DFT results

compound, symmetry, case, theory, computed band gap [eV]
Mg₄₈Si₃₄O₁₄₇H₆₂, "Pm, no. 6", -, revPBE, 4.45
LaSbS2Br2, P21/c, on the r2SCAN+rVV10 structure, "G0W0@r²SCAN, plus r²SCAN's shift by spin-orbit coupling", 3.46